DFT results

- slab model of the orthorhombic Pca21 ZrO2 (010) surface (free-standing, 4 cation layers), polar axis: c, adsorbed H2O: 2 per face, cell area: 27 Å²: r²SCAN+rVV10 (remark: not checked against measurements; it may have no barrier to the lower form; sensitive to the arrangement of H; only metastable) absolute vacuum-level difference between the two surfaces 0.00 eV, ionisation potential shift relative to the clean slab (measured from the bulk valence band maximum, averaged over the two faces) -0.42 eV
- a free-standing (100) film of 8 cation layers cut from tetragonal (P42/nmc) Hf0.5Zr0.5O2, indexed on a 3.6 × 3.6 × 5.2 Å cell, Hf and Zr in alternate planes, with 3 H2O taken up on each face per 37 Å² cell: r²SCAN+rVV10 (remark: not checked against measurements; it may have no barrier to the lower form; some molecules are loosely bound and turn easily; sensitive to the arrangement of H; only metastable) absolute vacuum-level difference between the two surfaces 0.01 eV
- freestanding (101)-oriented tetragonal HfO2 (P42/nmc) thin film with a thickness of 6 cation layers, orientation given for a 3.6 × 3.6 × 5.2 Å bulk cell, each surface carrying 2 adsorbed H2O per 45 Å²: LDA on r²SCAN+rVV10 geometries (remark: not checked against measurements; sensitive to the arrangement of H) absolute vacuum-level difference between the two surfaces 0.07 eV
- free-standing TiO2 in the rutile structure (P42/mnm, (001) slab, thickness = 10 cation layers), 2×2 surface supercell (84 Å²), each surface carrying 4 substitutional NH on O sites: r²SCAN on r²SCAN+rVV10 geometries (remark: not checked against measurements; sensitive to the arrangement of H) absolute vacuum-level difference between the two surfaces 0.02 eV